First-principles data

compound, method, remark, segregation energy from the same defect in bulk RuAl (negative if bound) [eV]
substitutional S–V_Ru pair diffusion along the Σ3 (112)[1-10] symmetric tilt grain boundary in CsCl-type RuAl, RPBE, "not checked against measurements; the defect's lowest form includes an antisite, and might come apart", -0.70